Calculated properties

In$_{3}$Al$_{3}$P$_{5}$Sb in Pm, Ga$_{In}$ defect (next to 4 P), substitution level 1/6
functional: DFT (r2SCAN)
ΔE$_{sub}$: -0.10 eV

Mo$_{2}$GaC, thin film exposing the (10$\bar{1}$0) face, thickness ~8 Å, In replacing the outermost Ga atoms
functional: DFT (PBEsol)
D(E) averaged from about 0.2 eV below to about 0.2 eV above E$_{F}$: 0.747 states/eV per atom